Relaxed structures from a DFT study of these cases:
- a 2-atom In cluster on bare NiAl(110)
- a single In adatom on bare NiAl(110)
- a 3-atom In cluster on bare NiAl(110)
- a 4-atom In cluster on bare NiAl(110)

They can include metastable forms and reference structures, such as a clean host or a free molecule. Learned potentials proposed many of the starting structures, and made any amorphous part.

A slab (Al32InNi32), relaxed in r2SCAN+rVV10 with the first 32 atoms held:
65
Lattice="11.4299 0 0 -5.7149 8.0822 0 0 0 24.6" pbc="T T F"
Al 1.429 0 2
Al 4.286 0 2
Al 7.144 0 2
Al 10.001 0 2
Ni 0 2.021 2
Ni 2.858 2.021 2
Ni 5.715 2.021 2
Ni 8.572 2.021 2
Al -1.429 4.041 2
Al 1.429 4.041 2
Al 4.286 4.041 2
Al 7.144 4.041 2
Ni -2.858 6.062 2
Ni 0 6.062 2
Ni 2.858 6.062 2
Ni 5.715 6.062 2
Ni 0 0 4.021
Ni 2.858 0 4.021
Ni 5.715 0 4.021
Ni 8.572 0 4.021
Al -1.429 2.021 4.021
Al 1.429 2.021 4.021
Al 4.286 2.021 4.021
Al 7.144 2.021 4.021
Ni -2.858 4.041 4.021
Ni 0 4.041 4.021
Ni 2.858 4.041 4.021
Ni 5.715 4.041 4.021
Al -4.286 6.062 4.021
Al -1.429 6.062 4.021
Al 1.429 6.062 4.021
Al 4.286 6.062 4.021
Ni 0.002 2.02 6
Ni 2.849 2.013 6.013
Ni 5.723 2.013 6.013
Ni 8.571 2.02 6
Al 1.429 4.042 6.032
Al 4.286 4.031 6.031
Al 7.144 4.041 6.031
Al -1.429 4.051 6.031
Ni -2.866 6.07 6.013
Ni 0.008 6.07 6.013
Ni 2.856 6.063 6.001
Ni 5.717 6.062 6
Al 1.419 0 6.052
Al 4.286 0 6.051
Al 7.154 0 6.052
Al 10.001 0 6.061
Ni 2.846 4.021 7.934
Ni 5.727 4.021 7.935
Ni -2.869 4.062 7.935
Ni 0.012 4.061 7.934
Ni 2.843 0 7.953
Ni 5.729 0 7.954
Ni 8.589 0 8.02
Ni 11.413 0 8.018
Al 1.415 2.022 8.138
Al 4.286 2.011 8.126
Al 7.158 2.022 8.137
Al -1.429 2.083 8.062
Al 4.287 5.999 8.062
Al -1.429 6.071 8.126
Al 1.443 6.06 8.138
Al 7.129 6.061 8.138
In 9.996 0 10.326

A slab (Al32InNi32), relaxed in r2SCAN+rVV10 with the first 32 atoms held:
65
Lattice="11.4299 0 0 -5.7149 8.0822 0 0 0 24.6" pbc="T T F"
Al 1.429 0 2
Al 4.286 0 2
Al 7.144 0 2
Al 10.001 0 2
Ni 0 2.021 2
Ni 2.858 2.021 2
Ni 5.715 2.021 2
Ni 8.572 2.021 2
Al -1.429 4.041 2
Al 1.429 4.041 2
Al 4.286 4.041 2
Al 7.144 4.041 2
Ni -2.858 6.062 2
Ni 0 6.062 2
Ni 2.858 6.062 2
Ni 5.715 6.062 2
Ni 0 0 4.021
Ni 2.858 0 4.021
Ni 5.715 0 4.021
Ni 8.572 0 4.021
Al -1.429 2.021 4.021
Al 1.429 2.021 4.021
Al 4.286 2.021 4.021
Al 7.144 2.021 4.021
Ni -2.858 4.041 4.021
Ni 0 4.041 4.021
Ni 2.858 4.041 4.021
Ni 5.715 4.041 4.021
Al -4.286 6.062 4.021
Al -1.429 6.062 4.021
Al 1.429 6.062 4.021
Al 4.286 6.062 4.021
Al 1.429 0.001 6.031
Al 7.143 0 6.031
Al 10.002 0.011 6.03
Ni 0.008 2.029 6.013
Ni 2.856 2.022 5.999
Ni 5.717 2.022 6
Ni 8.563 2.029 6.013
Ni -2.867 6.054 6.013
Ni 0.008 6.053 6.012
Ni 2.856 6.061 6
Ni 5.717 6.061 5.999
Al -1.429 8.072 6.03
Al -1.429 4.042 6.05
Al 1.44 4.041 6.054
Al 4.287 4.042 6.063
Al 7.134 4.042 6.051
Ni 0.011 0.021 7.933
Ni 8.561 0.021 7.933
Ni -2.87 8.062 7.933
Ni 0.011 8.062 7.933
Ni 0.011 4.042 7.952
Ni 2.879 4.042 8.021
Ni 5.7 4.041 8.021
Ni 8.558 4.041 7.953
Al -1.429 2.031 8.125
Al 1.443 2.02 8.137
Al 4.284 1.956 8.06
Al 7.13 2.018 8.137
Al -1.43 6.052 8.126
Al 1.442 6.063 8.135
Al 4.286 6.127 8.06
Al 7.129 6.065 8.138
In 4.316 4.041 10.316

A slab (Al32InNi32), relaxed in RPBE with the first 32 atoms held:
65
Lattice="11.4299 0 0 -5.7149 8.0822 0 0 0 24.6" pbc="T T F"
Al 1.429 0 2
Al 4.286 0 2
Al 7.144 0 2
Al 10.001 0 2
Ni 0 2.021 2
Ni 2.858 2.021 2
Ni 5.715 2.021 2
Ni 8.572 2.021 2
Al -1.429 4.041 2
Al 1.429 4.041 2
Al 4.286 4.041 2
Al 7.144 4.041 2
Ni -2.858 6.062 2
Ni 0 6.062 2
Ni 2.858 6.062 2
Ni 5.715 6.062 2
Ni 0 0 4.021
Ni 2.858 0 4.021
Ni 5.715 0 4.021
Ni 8.572 0 4.021
Al -1.429 2.021 4.021
Al 1.429 2.021 4.021
Al 4.286 2.021 4.021
Al 7.144 2.021 4.021
Ni -2.858 4.041 4.021
Ni 0 4.041 4.021
Ni 2.858 4.041 4.021
Ni 5.715 4.041 4.021
Al -4.286 6.062 4.021
Al -1.429 6.062 4.021
Al 1.429 6.062 4.021
Al 4.286 6.062 4.021
Al 1.417 0 6.141
Al 4.286 0 6.137
Al 7.155 0 6.141
Al 10.001 0 6.15
Ni 0 2.02 6.062
Ni 2.85 2.012 6.078
Ni 5.723 2.012 6.078
Ni 8.573 2.02 6.062
Al 1.429 4.041 6.115
Al 4.286 4.031 6.113
Al 7.144 4.041 6.115
Al -1.429 4.051 6.113
Ni -2.865 6.071 6.078
Ni 0.008 6.071 6.078
Ni 2.858 6.062 6.062
Ni 5.715 6.063 6.062
Ni 2.845 0 8.119
Ni 5.728 0 8.119
Ni 2.847 4.022 8.091
Ni 5.726 4.022 8.091
Ni -2.868 4.061 8.091
Ni 0.011 4.061 8.091
Ni 8.592 0 8.186
Ni 11.41 0 8.187
Al -1.429 2.068 8.21
Al 4.286 6.014 8.21
Al 1.414 2.021 8.294
Al 4.286 2.012 8.281
Al 7.159 2.021 8.294
Al -1.429 6.07 8.281
Al 1.444 6.062 8.294
Al 7.129 6.062 8.294
In 9.992 0 10.699

A slab (Al32In2Ni32), relaxed in r2SCAN+rVV10 with the first 32 atoms held:
66
Lattice="11.4299 0 0 -5.7149 8.0822 0 0 0 24.6" pbc="T T F"
Al 1.429 0 2
Al 4.286 0 2
Al 7.144 0 2
Al 10.001 0 2
Ni 0 2.021 2
Ni 2.858 2.021 2
Ni 5.715 2.021 2
Ni 8.572 2.021 2
Al -1.429 4.041 2
Al 1.429 4.041 2
Al 4.286 4.041 2
Al 7.144 4.041 2
Ni -2.858 6.062 2
Ni 0 6.062 2
Ni 2.858 6.062 2
Ni 5.715 6.062 2
Ni 0 0 4.021
Ni 2.858 0 4.021
Ni 5.715 0 4.021
Ni 8.572 0 4.021
Al -1.429 2.021 4.021
Al 1.429 2.021 4.021
Al 4.286 2.021 4.021
Al 7.144 2.021 4.021
Ni -2.858 4.041 4.021
Ni 0 4.041 4.021
Ni 2.858 4.041 4.021
Ni 5.715 4.041 4.021
Al -4.286 6.062 4.021
Al -1.429 6.062 4.021
Al 1.429 6.062 4.021
Al 4.286 6.062 4.021
Al 4.287 -0.001 6.036
Al 7.143 0.006 6.041
Ni 0.001 2.023 6.018
Ni 2.857 2.023 6.018
Ni 5.712 2.025 6.021
Ni 8.575 2.024 6.019
Al -1.427 4.04 6.049
Al 1.429 4.04 6.05
Al 4.285 4.039 6.049
Ni -2.853 6.056 6.022
Ni -0.001 6.058 6.017
Ni 2.857 6.056 6.019
Ni 5.712 6.056 6.019
Al -4.286 8.074 6.041
Al 4.286 8.081 6.036
Al 7.144 4.04 6.051
Ni 5.697 0.02 7.948
Ni -2.84 8.058 7.947
Ni 8.59 0.019 7.951
Ni -2.855 4.039 7.966
Ni 0.002 4.038 8
Ni 2.856 4.035 8.002
Ni 5.714 4.04 7.964
Ni 5.698 8.059 7.95
Al -1.416 2.02 8.149
Al 1.431 1.951 8.101
Al 7.142 2.024 8.143
Al 1.425 6.128 8.094
Al 7.145 6.055 8.144
Al 4.273 2.018 8.155
Al -1.413 6.06 8.157
Al 4.273 6.057 8.15
In 1.45 4.043 10.17
In 0.821 4.692 12.962

A slab (Al32In2Ni32), relaxed in r2SCAN+rVV10 with the first 32 atoms held:
66
Lattice="11.4299 0 0 -5.7149 8.0822 0 0 0 24.6" pbc="T T F"
Al 1.429 0 2
Al 4.286 0 2
Al 7.144 0 2
Al 10.001 0 2
Ni 0 2.021 2
Ni 2.858 2.021 2
Ni 5.715 2.021 2
Ni 8.572 2.021 2
Al -1.429 4.041 2
Al 1.429 4.041 2
Al 4.286 4.041 2
Al 7.144 4.041 2
Ni -2.858 6.062 2
Ni 0 6.062 2
Ni 2.858 6.062 2
Ni 5.715 6.062 2
Ni 0 0 4.021
Ni 2.858 0 4.021
Ni 5.715 0 4.021
Ni 8.572 0 4.021
Al -1.429 2.021 4.021
Al 1.429 2.021 4.021
Al 4.286 2.021 4.021
Al 7.144 2.021 4.021
Ni -2.858 4.041 4.021
Ni 0 4.041 4.021
Ni 2.858 4.041 4.021
Ni 5.715 4.041 4.021
Al -4.286 6.062 4.021
Al -1.429 6.062 4.021
Al 1.429 6.062 4.021
Al 4.286 6.062 4.021
Al 1.419 0.003 6.05
Al 7.153 0.004 6.048
Al 10 0.015 6.045
Ni 0.004 2.029 6.018
Ni 2.853 2.012 6.018
Ni 5.72 2.012 6.018
Ni 8.567 2.029 6.018
Al -1.43 4.049 6.046
Al 1.439 4.039 6.05
Al 4.287 4.027 6.045
Al 7.135 4.038 6.048
Ni -2.867 6.062 6.026
Ni 0.01 6.061 6.026
Ni 2.837 6.062 5.976
Ni 5.735 6.062 5.976
Al -1.428 8.075 6.047
Al 4.286 6.062 7.91
Ni -0.01 0.02 8.013
Ni 8.576 0.02 8.011
Ni 2.868 4.022 8.013
Ni 5.712 4.022 8.011
Ni 0.017 4.056 7.953
Ni 8.555 4.058 7.953
Ni -2.875 8.067 7.953
Ni 0.018 8.066 7.953
Al 1.429 2.021 8.148
Al 4.288 1.97 8.116
Al -1.431 2.072 8.116
Al -1.429 6.062 8.139
Al 7.144 2.021 8.15
Al 1.457 6.061 8.152
Al 7.115 6.063 8.152
In 4.327 4.4 10.288
In 4.257 7.725 10.288

A slab (Al32In2Ni32), relaxed in r2SCAN+rVV10 with the first 32 atoms held:
66
Lattice="11.4299 0 0 -5.7149 8.0822 0 0 0 24.6" pbc="T T F"
Al 1.429 0 2
Al 4.286 0 2
Al 7.144 0 2
Al 10.001 0 2
Ni 0 2.021 2
Ni 2.858 2.021 2
Ni 5.715 2.021 2
Ni 8.572 2.021 2
Al -1.429 4.041 2
Al 1.429 4.041 2
Al 4.286 4.041 2
Al 7.144 4.041 2
Ni -2.858 6.062 2
Ni 0 6.062 2
Ni 2.858 6.062 2
Ni 5.715 6.062 2
Ni 0 0 4.021
Ni 2.858 0 4.021
Ni 5.715 0 4.021
Ni 8.572 0 4.021
Al -1.429 2.021 4.021
Al 1.429 2.021 4.021
Al 4.286 2.021 4.021
Al 7.144 2.021 4.021
Ni -2.858 4.041 4.021
Ni 0 4.041 4.021
Ni 2.858 4.041 4.021
Ni 5.715 4.041 4.021
Al -4.286 6.062 4.021
Al -1.429 6.062 4.021
Al 1.429 6.062 4.021
Al 4.286 6.062 4.021
Al 1.429 0.008 6.045
Ni -0.012 2.021 6.023
Ni 2.869 2.021 6.023
Ni 5.696 2.021 5.974
Ni 8.591 2.021 5.975
Al -1.438 4.045 6.047
Al 1.429 4.034 6.045
Al 4.296 4.044 6.048
Al 7.143 4.056 6.043
Ni -2.853 6.071 6.015
Ni -0.005 6.053 6.014
Ni 2.863 6.053 6.015
Ni 5.71 6.071 6.015
Al -1.419 8.079 6.048
Al 1.429 8.067 6.043
Al 4.277 8.08 6.048
Ni 11.413 0.016 7.95
Al 7.144 2.021 7.909
Ni -0.017 4.026 7.95
Ni 2.875 4.026 7.95
Ni 2.875 0.016 7.95
Ni -2.865 4.06 8.008
Ni 5.722 4.061 8.009
Ni 0.008 8.064 8.008
Ni 2.851 8.063 8.009
Al 1.429 2.021 8.134
Al 4.313 2.021 8.147
Al 9.974 2.021 8.147
Al 1.429 6.008 8.11
Al -4.286 6.115 8.11
Al -1.429 6.062 8.145
Al 4.286 6.062 8.146
In 7.149 0.351 10.281
In 7.138 3.69 10.281

A slab (Al32In2Ni32), relaxed in r2SCAN+rVV10 with the first 32 atoms held:
66
Lattice="11.4299 0 0 -5.7149 8.0822 0 0 0 24.6" pbc="T T F"
Al 1.429 0 2
Al 4.286 0 2
Al 7.144 0 2
Al 10.001 0 2
Ni 0 2.021 2
Ni 2.858 2.021 2
Ni 5.715 2.021 2
Ni 8.572 2.021 2
Al -1.429 4.041 2
Al 1.429 4.041 2
Al 4.286 4.041 2
Al 7.144 4.041 2
Ni -2.858 6.062 2
Ni 0 6.062 2
Ni 2.858 6.062 2
Ni 5.715 6.062 2
Ni 0 0 4.021
Ni 2.858 0 4.021
Ni 5.715 0 4.021
Ni 8.572 0 4.021
Al -1.429 2.021 4.021
Al 1.429 2.021 4.021
Al 4.286 2.021 4.021
Al 7.144 2.021 4.021
Ni -2.858 4.041 4.021
Ni 0 4.041 4.021
Ni 2.858 4.041 4.021
Ni 5.715 4.041 4.021
Al -4.286 6.062 4.021
Al -1.429 6.062 4.021
Al 1.429 6.062 4.021
Al 4.286 6.062 4.021
Al 4.295 0.004 6.044
Al 7.143 0.015 6.042
Al 9.99 0.003 6.05
Ni -0.005 2.012 6.014
Ni 2.862 2.013 6.013
Ni 5.71 2.03 6.014
Ni 8.577 2.03 6.013
Al -1.419 4.038 6.046
Al 1.429 4.027 6.043
Al 4.277 4.039 6.048
Al 7.144 4.049 6.045
Ni -2.846 6.061 6.022
Ni -0.021 6.062 5.973
Ni 2.878 6.062 5.972
Ni 5.705 6.062 6.022
Al -4.285 8.075 6.044
Ni -2.84 4.057 7.949
Ni 5.7 4.058 7.949
Al 1.434 6.062 7.902
Ni -2.836 8.066 7.949
Ni 5.701 8.066 7.948
Ni 5.715 0.024 8.01
Ni 8.557 0.019 8.006
Ni 0.004 4.023 8.005
Ni 2.85 4.019 8.007
Al -1.428 2.019 8.142
Al 1.429 1.967 8.108
Al 4.286 2.024 8.142
Al 7.145 2.074 8.109
Al -4.286 6.062 8.133
Al -1.4 6.059 8.144
Al 4.259 6.063 8.145
In 1.414 4.398 10.269
In 1.331 7.708 10.284

A slab (Al32In2Ni32), relaxed in RPBE with the first 32 atoms held:
66
Lattice="11.4299 0 0 -5.7149 8.0822 0 0 0 24.6" pbc="T T F"
Al 1.429 0 2
Al 4.286 0 2
Al 7.144 0 2
Al 10.001 0 2
Ni 0 2.021 2
Ni 2.858 2.021 2
Ni 5.715 2.021 2
Ni 8.572 2.021 2
Al -1.429 4.041 2
Al 1.429 4.041 2
Al 4.286 4.041 2
Al 7.144 4.041 2
Ni -2.858 6.062 2
Ni 0 6.062 2
Ni 2.858 6.062 2
Ni 5.715 6.062 2
Ni 0 0 4.021
Ni 2.858 0 4.021
Ni 5.715 0 4.021
Ni 8.572 0 4.021
Al -1.429 2.021 4.021
Al 1.429 2.021 4.021
Al 4.286 2.021 4.021
Al 7.144 2.021 4.021
Ni -2.858 4.041 4.021
Ni 0 4.041 4.021
Ni 2.858 4.041 4.021
Ni 5.715 4.041 4.021
Al -4.286 6.062 4.021
Al -1.429 6.062 4.021
Al 1.429 6.062 4.021
Al 4.286 6.062 4.021
Ni 5.71 2.021 6.04
Ni 8.578 2.021 6.041
Al 1.429 0.01 6.128
Ni -0.015 2.021 6.087
Ni 2.872 2.021 6.087
Al -1.442 4.043 6.134
Al 1.429 4.031 6.128
Al 4.299 4.043 6.134
Al 7.144 4.056 6.137
Ni -2.853 6.073 6.072
Ni -0.005 6.051 6.072
Ni 2.862 6.051 6.072
Ni 5.71 6.073 6.072
Al -1.416 8.081 6.134
Al 1.429 8.068 6.137
Al 4.273 8.081 6.134
Ni 2.877 0.019 8.108
Ni 11.41 0.019 8.108
Al 7.144 2.021 8.095
Ni -0.02 4.023 8.108
Ni 2.877 4.023 8.108
Ni -2.865 4.061 8.177
Ni 5.723 4.061 8.177
Al 1.429 6.01 8.245
Al -4.286 6.113 8.245
Ni 0.008 8.063 8.177
Ni 2.85 8.063 8.177
Al 1.429 2.021 8.286
Al 4.316 2.021 8.308
Al 9.971 2.021 8.308
Al -1.429 6.062 8.297
Al 4.286 6.062 8.297
In 7.146 0.255 10.605
In 7.141 3.787 10.604

A slab (Al32In3Ni32), relaxed in r2SCAN+rVV10 with the first 32 atoms held:
67
Lattice="11.4299 0 0 -5.7149 8.0822 0 0 0 24.6" pbc="T T F"
Al 1.429 0 2
Al 4.286 0 2
Al 7.144 0 2
Al 10.001 0 2
Ni 0 2.021 2
Ni 2.858 2.021 2
Ni 5.715 2.021 2
Ni 8.572 2.021 2
Al -1.429 4.041 2
Al 1.429 4.041 2
Al 4.286 4.041 2
Al 7.144 4.041 2
Ni -2.858 6.062 2
Ni 0 6.062 2
Ni 2.858 6.062 2
Ni 5.715 6.062 2
Ni 0 0 4.021
Ni 2.858 0 4.021
Ni 5.715 0 4.021
Ni 8.572 0 4.021
Al -1.429 2.021 4.021
Al 1.429 2.021 4.021
Al 4.286 2.021 4.021
Al 7.144 2.021 4.021
Ni -2.858 4.041 4.021
Ni 0 4.041 4.021
Ni 2.858 4.041 4.021
Ni 5.715 4.041 4.021
Al -4.286 6.062 4.021
Al -1.429 6.062 4.021
Al 1.429 6.062 4.021
Al 4.286 6.062 4.021
Al 1.429 0.011 6.018
Al 4.286 0 6.019
Al 10.001 0 6.019
Ni 0.003 2.039 6.023
Ni 2.856 2.038 6.022
Ni 5.719 2.026 6.001
Ni 8.568 2.027 6.001
Ni 0.002 6.044 6.022
Ni 2.854 6.044 6.023
Ni -2.861 6.056 6.001
Ni 5.719 6.056 6.001
Al 1.429 8.071 6.018
Al -1.431 4.041 6.069
Al 1.429 4.041 6.079
Al 4.288 4.041 6.069
Al 7.144 4.041 6.051
Ni 0.012 0.018 7.923
Ni 2.847 0.018 7.923
Ni 0.01 8.064 7.923
Ni 2.846 8.065 7.923
Ni 5.737 4.04 8.031
Ni 8.55 4.043 8.031
Al 1.429 2.02 8.14
Al 4.303 1.971 8.081
Al 7.144 1.963 8.085
Al 9.984 1.97 8.079
Ni -0.025 4.041 8.063
Ni 2.883 4.042 8.063
Al -4.286 6.12 8.084
Al -1.445 6.112 8.081
Al 1.428 6.063 8.14
Al 4.303 6.113 8.079
In -1.27 4.038 10.346
In 4.131 4.045 10.345
In 7.145 4.041 10.342

A slab (Al32In3Ni32), relaxed in r2SCAN+rVV10 with the first 32 atoms held:
67
Lattice="11.4299 0 0 -5.7149 8.0822 0 0 0 24.6" pbc="T T F"
Al 1.429 0 2
Al 4.286 0 2
Al 7.144 0 2
Al 10.001 0 2
Ni 0 2.021 2
Ni 2.858 2.021 2
Ni 5.715 2.021 2
Ni 8.572 2.021 2
Al -1.429 4.041 2
Al 1.429 4.041 2
Al 4.286 4.041 2
Al 7.144 4.041 2
Ni -2.858 6.062 2
Ni 0 6.062 2
Ni 2.858 6.062 2
Ni 5.715 6.062 2
Ni 0 0 4.021
Ni 2.858 0 4.021
Ni 5.715 0 4.021
Ni 8.572 0 4.021
Al -1.429 2.021 4.021
Al 1.429 2.021 4.021
Al 4.286 2.021 4.021
Al 7.144 2.021 4.021
Ni -2.858 4.041 4.021
Ni 0 4.041 4.021
Ni 2.858 4.041 4.021
Ni 5.715 4.041 4.021
Al -4.286 6.062 4.021
Al -1.429 6.062 4.021
Al 1.429 6.062 4.021
Al 4.286 6.062 4.021
Al 1.434 0 6.034
Al 4.289 0.02 6.037
Al 7.134 0.018 6.04
Ni 0 2.018 6.004
Ni 2.858 2.035 6.017
Ni 5.715 2.047 6.026
Ni 8.572 2.023 6.024
Al -1.432 4.035 6.042
Ni -2.873 6.061 5.994
Ni 0.019 6.068 5.963
Ni 2.85 6.067 6.028
Ni 5.717 6.059 6.03
Al 4.285 8.08 6.036
Al 1.431 4.045 6.056
Al 7.158 4.045 6.058
Al 4.274 4.055 6.057
Ni 8.568 0.015 7.941
Al -1.405 6.072 7.928
Ni 5.716 8.059 7.944
Ni 2.87 0.016 7.983
Ni 5.699 0.06 8.005
Ni -2.831 4.038 8.044
Ni 0.004 4.027 7.999
Ni 5.721 4.069 7.951
Al 1.421 1.969 8.081
Al 10.014 1.98 8.122
Al 4.275 2.083 8.125
Ni 2.82 4.068 8.051
Al -4.261 6.069 8.144
Al 1.397 6.133 8.087
Al 4.272 6.076 8.146
Al 7.146 2.042 8.151
In 1.511 4.04 10.313
In -1.522 4.449 10.317
In -1.451 7.779 10.273

A slab (Al32In3Ni32), relaxed in r2SCAN+rVV10 with the first 32 atoms held:
67
Lattice="11.4299 0 0 -5.7149 8.0822 0 0 0 24.6" pbc="T T F"
Al 1.429 0 2
Al 4.286 0 2
Al 7.144 0 2
Al 10.001 0 2
Ni 0 2.021 2
Ni 2.858 2.021 2
Ni 5.715 2.021 2
Ni 8.572 2.021 2
Al -1.429 4.041 2
Al 1.429 4.041 2
Al 4.286 4.041 2
Al 7.144 4.041 2
Ni -2.858 6.062 2
Ni 0 6.062 2
Ni 2.858 6.062 2
Ni 5.715 6.062 2
Ni 0 0 4.021
Ni 2.858 0 4.021
Ni 5.715 0 4.021
Ni 8.572 0 4.021
Al -1.429 2.021 4.021
Al 1.429 2.021 4.021
Al 4.286 2.021 4.021
Al 7.144 2.021 4.021
Ni -2.858 4.041 4.021
Ni 0 4.041 4.021
Ni 2.858 4.041 4.021
Ni 5.715 4.041 4.021
Al -4.286 6.062 4.021
Al -1.429 6.062 4.021
Al 1.429 6.062 4.021
Al 4.286 6.062 4.021
Al 1.429 0.009 6.027
Al 10.001 0.009 6.027
Ni 0 2.034 6.025
Ni 2.862 2.031 6.017
Ni 5.715 2.018 6.002
Ni 8.568 2.03 6.017
Ni 0 6.048 6.025
Ni -2.861 6.052 6.017
Ni 2.862 6.052 6.017
Ni 5.715 6.065 6.002
Al -1.429 8.074 6.027
Al 1.429 8.074 6.027
Al -1.435 4.041 6.05
Al 1.435 4.041 6.05
Al 4.295 4.042 6.067
Al 7.135 4.041 6.067
Ni 0 0.037 7.937
Ni 2.857 0 7.931
Ni 8.572 0 7.927
Ni 0 8.046 7.937
Ni 0 4.041 7.956
Ni 2.867 4.043 8.025
Ni 8.563 4.04 8.025
Al 1.442 2.025 8.14
Al 4.299 1.963 8.088
Al 7.132 1.962 8.091
Al 9.986 2.023 8.142
Ni 5.715 4.041 8.064
Al -4.299 6.119 8.088
Al -1.442 6.058 8.14
Al 1.444 6.059 8.142
Al 4.298 6.121 8.091
In 4.056 4.044 10.281
In 7.376 4.038 10.281
In 5.716 4.014 12.831

A slab (Al32In3Ni32), relaxed in RPBE with the first 32 atoms held:
67
Lattice="11.4299 0 0 -5.7149 8.0822 0 0 0 24.6" pbc="T T F"
Al 1.429 0 2
Al 4.286 0 2
Al 7.144 0 2
Al 10.001 0 2
Ni 0 2.021 2
Ni 2.858 2.021 2
Ni 5.715 2.021 2
Ni 8.572 2.021 2
Al -1.429 4.041 2
Al 1.429 4.041 2
Al 4.286 4.041 2
Al 7.144 4.041 2
Ni -2.858 6.062 2
Ni 0 6.062 2
Ni 2.858 6.062 2
Ni 5.715 6.062 2
Ni 0 0 4.021
Ni 2.858 0 4.021
Ni 5.715 0 4.021
Ni 8.572 0 4.021
Al -1.429 2.021 4.021
Al 1.429 2.021 4.021
Al 4.286 2.021 4.021
Al 7.144 2.021 4.021
Ni -2.858 4.041 4.021
Ni 0 4.041 4.021
Ni 2.858 4.041 4.021
Ni 5.715 4.041 4.021
Al -4.286 6.062 4.021
Al -1.429 6.062 4.021
Al 1.429 6.062 4.021
Al 4.286 6.062 4.021
Al 1.429 0.007 6.1
Al 4.286 0 6.102
Al 10.001 0 6.102
Ni 0 2.036 6.082
Ni 2.857 2.036 6.082
Ni 5.716 2.028 6.065
Ni 8.572 2.028 6.066
Ni 0.001 6.046 6.082
Ni 2.857 6.046 6.082
Ni -2.858 6.054 6.066
Ni 5.716 6.054 6.065
Al 1.429 8.075 6.1
Al -1.435 4.041 6.159
Al 1.429 4.041 6.154
Al 4.292 4.041 6.16
Al 7.144 4.041 6.164
Ni 0.008 0.016 8.077
Ni 2.85 0.015 8.077
Ni 0.007 8.067 8.077
Ni 2.85 8.067 8.077
Al 4.301 1.986 8.238
Al 7.144 1.977 8.229
Al 9.987 1.986 8.238
Ni -0.015 4.041 8.211
Ni 2.873 4.041 8.212
Ni 5.723 4.041 8.228
Ni 8.565 4.041 8.228
Al -4.286 6.105 8.229
Al -1.443 6.097 8.238
Al 4.301 6.097 8.237
Al 1.429 2.018 8.288
Al 1.429 6.064 8.287
In 7.146 4.04 10.639
In -1.004 4.041 10.726
In 3.867 4.041 10.725

A slab (Al32In3Ni32), relaxed in RPBE with the first 32 atoms held:
67
Lattice="11.4299 0 0 -5.7149 8.0822 0 0 0 24.6" pbc="T T F"
Al 1.429 0 2
Al 4.286 0 2
Al 7.144 0 2
Al 10.001 0 2
Ni 0 2.021 2
Ni 2.858 2.021 2
Ni 5.715 2.021 2
Ni 8.572 2.021 2
Al -1.429 4.041 2
Al 1.429 4.041 2
Al 4.286 4.041 2
Al 7.144 4.041 2
Ni -2.858 6.062 2
Ni 0 6.062 2
Ni 2.858 6.062 2
Ni 5.715 6.062 2
Ni 0 0 4.021
Ni 2.858 0 4.021
Ni 5.715 0 4.021
Ni 8.572 0 4.021
Al -1.429 2.021 4.021
Al 1.429 2.021 4.021
Al 4.286 2.021 4.021
Al 7.144 2.021 4.021
Ni -2.858 4.041 4.021
Ni 0 4.041 4.021
Ni 2.858 4.041 4.021
Ni 5.715 4.041 4.021
Al -4.286 6.062 4.021
Al -1.429 6.062 4.021
Al 1.429 6.062 4.021
Al 4.286 6.062 4.021
Al 1.43 0.009 6.105
Al 10 0.009 6.105
Ni 0 2.036 6.087
Ni 2.864 2.032 6.079
Ni 5.715 2.018 6.061
Ni 8.566 2.031 6.079
Al -1.438 4.041 6.135
Al 1.438 4.041 6.135
Ni 0 6.047 6.087
Ni -2.864 6.051 6.079
Ni 2.864 6.051 6.079
Ni 5.715 6.065 6.061
Al -1.43 8.073 6.105
Al 1.43 8.073 6.105
Al 4.297 4.041 6.156
Al 7.133 4.041 6.156
Ni 0 0.037 8.086
Ni 2.857 0 8.078
Ni 8.573 0 8.078
Ni 0 4.041 8.111
Ni 0 8.045 8.086
Al 4.3 1.969 8.231
Al 7.13 1.968 8.231
Ni 2.872 4.042 8.197
Ni 5.715 4.041 8.243
Ni 8.558 4.041 8.197
Al -4.3 6.114 8.231
Al 4.3 6.114 8.231
Al 1.443 2.026 8.287
Al 9.987 2.026 8.287
Al -1.443 6.057 8.287
Al 1.443 6.057 8.287
In 4.018 4.042 10.55
In 7.413 4.04 10.551
In 5.715 4.016 13.215

A slab (Al32In4Ni32), relaxed in r2SCAN+rVV10 with the first 32 atoms held:
68
Lattice="11.4299 0 0 -5.7149 8.0822 0 0 0 24.6" pbc="T T F"
Al 1.429 0 2
Al 4.286 0 2
Al 7.144 0 2
Al 10.001 0 2
Ni 0 2.021 2
Ni 2.858 2.021 2
Ni 5.715 2.021 2
Ni 8.572 2.021 2
Al -1.429 4.041 2
Al 1.429 4.041 2
Al 4.286 4.041 2
Al 7.144 4.041 2
Ni -2.858 6.062 2
Ni 0 6.062 2
Ni 2.858 6.062 2
Ni 5.715 6.062 2
Ni 0 0 4.021
Ni 2.858 0 4.021
Ni 5.715 0 4.021
Ni 8.572 0 4.021
Al -1.429 2.021 4.021
Al 1.429 2.021 4.021
Al 4.286 2.021 4.021
Al 7.144 2.021 4.021
Ni -2.858 4.041 4.021
Ni 0 4.041 4.021
Ni 2.858 4.041 4.021
Ni 5.715 4.041 4.021
Al -4.286 6.062 4.021
Al -1.429 6.062 4.021
Al 1.429 6.062 4.021
Al 4.286 6.062 4.021
Ni 5.715 6.062 5.933
Al 1.427 0.014 6.039
Al 10.003 0.014 6.04
Ni 0 2.043 6.022
Ni 2.857 2.021 6.029
Ni 5.715 1.999 6.022
Ni 8.572 2.021 6.029
Al -1.44 4.048 6.047
Al 1.44 4.048 6.046
Al 4.288 4.027 6.04
Al 7.142 4.028 6.04
Ni -2.846 6.062 6.017
Ni 0 6.062 6.038
Ni 2.846 6.062 6.016
Al -1.439 8.076 6.046
Al 1.44 8.076 6.047
Ni 0 4.074 7.946
Al 4.329 6.061 7.942
Al 7.1 6.062 7.944
Ni 0 8.05 7.946
Ni 2.83 0.006 8.02
Ni 8.601 0.005 8.021
Ni 0 0.058 8.003
Ni 2.886 4.036 8.02
Ni 5.715 3.983 8.003
Ni 8.544 4.036 8.021
Al 4.288 1.967 8.13
Al 7.142 1.967 8.13
Al -1.427 2.075 8.13
Al 1.427 2.075 8.13
Al -1.453 6.062 8.149
Al 1.453 6.062 8.15
In 4.173 4.379 10.309
In 7.255 4.376 10.309
In -4.16 7.745 10.311
In 4.187 7.747 10.306
